Calculated properties

We ran DD-PBE0 on O at an interstitial site in amorphous In-Zn oxide (In:Zn = 5:1 at. ratio) (at a site where it relaxes in charge state 0 to a peroxide ion, with O–In bonds of 2.19, 2.20 and 2.64 Å on one O and 2.13 and 2.29 Å on the other) (remark: a learned potential made the glass; not checked against measurements, and a related check on crystals missed; a single hole may be bound too weakly; one site in one model; includes a lasting rearrangement of the glass) and found that its effective electron correlation energy (U) is -0.62 eV.
When the N_O defect in amorphous InGaZnO4 (on a threefold-coordinated O site with Ga (1.89, 1.89 Å) and In (2.20 Å) neighbors in the pristine host) is calculated with HSE06 (relaxed in HSE06) (remark: a learned potential made the glass; not checked against measurements, and a related check on crystals missed; one site in one model), the effective electron correlation energy (U) is 0.08 eV.
We ran HISS on interstitial O in amorphous In-Ga-Zn oxide (In:Ga:Zn = 10:1:1) (at a site where it rests at charge 0 as a peroxide ion, with O bonded to Zn at 2.10 Å, In at 2.28 Å, and O bonded to In at 2.18 Å, In at 2.19 Å, In at 2.37 Å) (remark: a learned potential made the glass; not checked against measurements, and a related check on crystals missed; a single hole may be bound too weakly; one site in one model; includes a lasting rearrangement of the glass) and found that its effective electron correlation energy (U) is -1.01 eV.
When an unsaturated bond on a Ge atom bonded to three other Ge atoms, close to the interface of Al2O3 on Ge(001) (0.5 Å into the germanium from its lower (001) interface with Al2O3 (interface 2)) is calculated with HISS (remark: one site in one model; the same calculation in HSE06 failed its lab check on Si and SiC), the U_eff = E(q+1) + E(q−1) − 2E(q) at q = 0 is 0.56 eV.
We ran hybrid DFT (HSE06) on self-trapped holes (a peroxide at charge +2) in amorphous In-Ga-Zn oxide (In:Ga:Zn = 2:1:1) (on atoms within a few Å of an O site at the top of the valence band, originally bonded to Ga at 1.88 Å, Zn at 1.88 Å, Zn at 1.91 Å) (remark: a learned potential made the glass; not checked against measurements, and a related check on crystals missed; a single hole may be bound too weakly; one site in one model) and found that its effective electron correlation energy (U) is -0.65 eV.
We ran HISS on a near-interface As vacancy at Al2O3 on cation-terminated In0.5Ga0.5As(001) (1.9 Å in from the Al2O3-covered, cation-terminated bottom (001) surface of In0.5Ga0.5As, interface 2, site coordinated to 2 Ga and 2 In) (remark: one site in one model; includes a wider rearrangement of the stack; the same calculation in HSE06 missed its lab check) and found that its U_eff = E(q+1) + E(q−1) − 2E(q) at q = 0 is -0.08 eV and its U_eff = E(q+1) + E(q−1) − 2E(q) at q = -1 is 0.90 eV.
We ran hybrid DFT (HSE06) on interstitial H near the interfaces of the ZrO2/SiO2 stack on Si(001) (6.5 Å deep in the Si from interface 1, upper Si(001) surface facing SiO2, bonds to 2 Si at charge +1 vs. 1 Si at charge -1) (remark: one site in one model; its depth differs with its charge; this method missed its lab check) and found that its U_eff = E(q+1) + E(q−1) − 2E(q) at q = 0 is -0.23 eV.
When an O vacancy near the interface of orthorhombic Hf0.5Zr0.5O2(100) on amorphous SiO2 (3.0 Å into the orthorhombic Hf0.5Zr0.5O2 from interface 1, at a site bonded to 2 Hf + 2 Zr) is calculated with HISS (remark: one site in one model; the same calculation in HSE06 missed its lab check), the U_eff = E(q+1) + E(q−1) − 2E(q) at q = 0 is 0.96 eV and the U_eff = E(q+1) + E(q−1) − 2E(q) at q = -1 is 0.27 eV.